Task: estimate the GGA-PBEsol result for In₄GaAs₃N₂ (space group C2/m) (remark: doubtful: the cell and its end members may not have kept one structure).
Answer: mixing energy relative to In₄GaN₅ and In₄GaAs₅ in the I4/m structure 185.5 meV/atom